DFT results

copper(I) iodide (11-20) (P63mc)/niobium dioxide (101) (I41/a) by r2SCAN+rVV10 with HSE06 band edges → barrier height for holes going from CuI to NbO2 -0.764 eV, barrier height for electrons going from NbO2 to CuI 0.313 eV
barium ditelluride (100) (I4/mcm)/zinc carbonate (10-14) (R-3c) by r2SCAN+rVV10 with HSE06 band edges → barrier height for holes going from BaTe2 to ZnCO3 3.88 eV, barrier height for electrons going from ZnCO3 to BaTe2 -0.880 eV
MgMoN2(10-12) (P63/mmc)/gallium oxide (100) (C2/m) by r2SCAN+rVV10 with HSE06 band edges → barrier height for holes going from MgMoN2 to Ga2O3 3.88 eV, barrier height for electrons going from Ga2O3 to MgMoN2 0.996 eV
I41/a CaWO4(112) on P21/c LaVO4(001) by r2SCAN+rVV10 with HSE06 band edges → barrier height for holes going from CaWO4 to LaVO4 0.181 eV, barrier height for electrons going from LaVO4 to CaWO4 0.643 eV